r2SCAN gives Au diffusion via vacancies in TaN (tantalum nitride) (P-6m2, hexagonal) (on N's site, paired with a vacancy of N) (remark: not checked against measurements; activation energies built on it missed their lab check) an E_m in the (001) plane of 4.43 eV, an upper bound on the migration barrier for three-dimensional diffusion of 4.61 eV and a highest transition-state energy among the impurity hops, referenced to the ground-state impurity–vacancy complex of 1.55 eV.
r2SCAN gives vanadium hopping between interstitial positions in Ti2AlC (titanium aluminum carbide) (P63/mmc, hexagonal) (remark: not checked against measurements) an E_m in the (001) plane of 0.49 eV, an upper bound on the migration barrier for three-dimensional diffusion of 5.37 eV and a solution energy at the highest saddle point, relative to bulk V of 2.42 eV.
r2SCAN predicts that Bi diffusion via vacancies in Nb4N3 (niobium nitride) (I4/mmm, tetragonal) (on Nb's site, paired with a vacancy of Nb) (remark: not checked against measurements; activation energies built on it missed their lab check) has an E_m in the (001) plane of 5.22 eV, an upper bound on the migration barrier for three-dimensional diffusion of 5.43 eV and a highest transition-state energy among the impurity hops, referenced to the ground-state impurity–vacancy complex of 4.33 eV.
RPBE predicts that diffusion of the pair of substitutional C and a vacancy on Si sites in bulk tetragonal WSi2 (remark: the same calculation in r2SCAN missed its lab check) has a migration energy of 1.79 eV.
optB86b-vdW on r2SCAN geometries predicts that Fe diffusion via vacancies in Mo3Si (molybdenum silicide) (Pm-3n, cubic) (on Mo's site, paired with a vacancy of Mo) (remark: not checked against measurements; an upper bound; activation energies built on it missed their lab check) has a migration barrier in all three dimensions of 2.17 eV and a highest transition-state energy among the impurity hops, referenced to the ground-state impurity–vacancy complex of 1.61 eV.
r2SCAN gives diffusion of the pair of substitutional Ag and a vacancy on Al sites along the Σ3 (112)[1-10] symmetric tilt grain boundary in CsCl-type IrAl (remark: not checked against measurements) a migration energy barrier in the [1-10] direction of 2.51 eV.
PBEsol on r2SCAN geometries predicts that Y diffusion via vacancies in Ti2N (titanium nitride) (P42/mnm, tetragonal) (on Ti's site, paired with a vacancy of Ti) (remark: not checked against measurements; activation energies built on it missed their lab check) has a diffusion barrier along [001] of 2.42 eV, an upper bound on the migration barrier for three-dimensional diffusion of 2.56 eV and a highest transition-state energy among the impurity hops, referenced to the ground-state impurity–vacancy complex of 0.97 eV.
r2SCAN predicts that diffusion of the pair of substitutional Si and a vacancy on Ti sites along the Σ13 (510)[001] symmetric tilt grain boundary in rock-salt TiN (remark: not checked against measurements; not relaxed in its magnetic state) has a migration energy barrier in the [001] direction of 2.00 eV, a lowest activation energy for migration along the boundary minus that in the bulk of -1.70 eV and a migration barrier in the easiest direction minus the bulk's, plus the segregation energy of -3.07 eV.